When Be3TiO5 (P21) is calculated with r2SCAN meta-GGA, the ΔE$_{f}$ is -2.92 eV/atom.

When LuReN2 (I-42d) is calculated with r2SCAN meta-GGA, the ΔE$_{f}$ is -0.50 eV/atom.

We ran r2SCAN meta-GGA on orthorhombic Ca$_{3}$BC$_{17}$ (Amm2) and found that its ΔE$_{f}$ is -0.10 eV/atom.

Experiment gives GeS2 (phase not stated) a formation enthalpy of -125.4 kJ/mol (298 K). We ran r2SCAN+rVV10 on orthorhombic germanium disulphide (GeS$_{2}$) (Cmc2$_{1}$) and found that its ΔE$_{f}$ is -0.37 eV/atom.

When BeO (α, P63mc) is measured, the formation enthalpy is -145.4 kcal/mol (298 K). When β-beryllium monoxide is calculated with r2SCAN meta-GGA, the ΔE$_{f}$ is -2.96 eV/atom.

When tetragonal ordered Mg$_{0.25}$Hg$_{0.25}$Cd$_{0.5}$S (I$\bar{4}$2m) is calculated with r2SCAN+rVV10, the ΔE$_{f}$ is -0.85 eV/atom.

When cubic RaZrO$_{3}$ (Pm$\bar{3}$m) is calculated with r2SCAN meta-GGA, the ΔE$_{f}$ is -3.52 eV/atom.

As measured, V2C (phase not stated) has a formation enthalpy of -147.5 kJ/mol (298 K). We ran r2SCAN meta-GGA on tetragonal vanadium hemicarbide (V$_{2}$C) (P4$_{2}$/mnm) and found that its ΔE$_{f}$ is -0.51 eV/atom.

When AgBe3AlTe5 (P1) is calculated with r2SCAN+rVV10, the ΔE$_{f}$ is -0.41 eV/atom.

When Ca2MgSiTe (#129) is calculated with HSE06 hybrid DFT, the ΔE$_{f}$ is -0.97 eV/atom.

We ran r2SCAN meta-GGA on hexagonal Mg$_{2}$Ti$_{3}$AlB$_{12}$ (P6/mmm) and found that its ΔE$_{f}$ is -0.65 eV/atom.

We ran HSE06 hybrid DFT on monoclinic ZrNbO$_{3}$N (P2$_{1}$) and found that its ΔE$_{f}$ is -2.66 eV/atom.

When CsIn2Sb2 (Immm) is calculated with r2SCAN+rVV10, the ΔE$_{f}$ is -0.40 eV/atom.

We ran r2SCAN meta-GGA on trigonal Hf$_{2}$O (P$\bar{3}$m1) and found that its ΔE$_{f}$ is -1.85 eV/atom.

We ran HSE06 hybrid DFT on trigonal LiMg$_{2}$Be$_{8}$AlN$_{8}$ (P312) and found that its ΔE$_{f}$ is -1.13 eV/atom.

We ran DFT-LDA on rhombohedral Pd$_{2}$Be$_{3}$B (R$\bar{3}$m) and found that its ΔE$_{f}$ is -0.28 eV/atom.

When monoclinic K$_{14}$TlY$_{10}$Sc$_{5}$S$_{30}$ (C2) is calculated with r2SCAN meta-GGA, the ΔE$_{f}$ is -2.10 eV/atom.

When cubic PdScTe (F$\bar{4}$3m) is calculated with r2SCAN meta-GGA, the ΔE$_{f}$ is -0.86 eV/atom.

When orthorhombic ZrCoB$_{4}$ (Cmmm) is calculated with r2SCAN meta-GGA, the ΔE$_{f}$ is -0.64 eV/atom.

When Sc4O3N (Pm-3m) is calculated with r2SCAN meta-GGA, the ΔE$_{f}$ is -2.94 eV/atom.

We ran r2SCAN meta-GGA on monoclinic Ti$_{3}$Ru$_{2}$O$_{11}$ (C2/c) and found that its ΔE$_{f}$ is -2.31 eV/atom.

When rhombohedral double perovskite Ba$_{2}$BiTaO$_{6}$ is calculated with r2SCAN meta-GGA, the ΔE$_{f}$ is -2.77 eV/atom.

When Ba6WO6F6 (R-3) is calculated with r2SCAN meta-GGA, the ΔE$_{f}$ is -3.44 eV/atom.

When ZnWN2 (P63/mmc) is calculated with HSE06 hybrid DFT, the ΔE$_{f}$ is -0.23 eV/atom.

When trigonal K$_{5}$Li$_{2}$Sr$_{2}$Te$_{3}$ (P$\bar{3}$m1) is calculated with DFT (PBEsol), the ΔE$_{f}$ is -0.80 eV/atom.

We ran r2SCAN meta-GGA on La3MnN5 (I4/mcm) and found that its ΔE$_{f}$ is -1.25 eV/atom.

We ran r2SCAN meta-GGA on tetragonal ordered Mg$_{0.5}$Zn$_{3.5}$PdO$_{5}$ (P$\bar{4}$m2) and found that its ΔE$_{f}$ is -1.52 eV/atom.

We ran r2SCAN meta-GGA on Na5AgAl2F12 (R3) and found that its ΔE$_{f}$ is -3.21 eV/atom.

When monoclinic NiPtP$_{4}$ (P2$_{1}$/c) is calculated with r2SCAN meta-GGA, the ΔE$_{f}$ is -0.58 eV/atom.

We ran r2SCAN+rVV10 on monoclinic Sr(NH$_{3}$)$_{2}$Te (C2/c) and found that its ΔE$_{f}$ is -0.67 eV/atom.

We ran r2SCAN meta-GGA on hexagonal AuZn$_{2}$ (P$\bar{6}$2m) and found that its ΔE$_{f}$ is -0.17 eV/atom.

We ran r2SCAN meta-GGA on double perovskite Sr2AlTaO6 (Fm-3m) and found that its ΔE$_{f}$ is -3.37 eV/atom.